Calculated properties

LaGaN2 (No. 152) was studied in r2SCAN, where its crystal density equals 6.457 g/cm^3, its average distance from each atom to its closest neighbor equals 2.053 Å, its unit-cell parameter a equals 5.680 Å, its cell length c equals 6.535 Å and its average Ga-site bond length (4 nearest neighbors) equals 1.950 Å.